Computed values

TaNbSeSTe2, sheet / PBE+rVV10L (remark: doubtful: it includes the strain energy of another functional's geometry) / E_f -0.62 eV per atom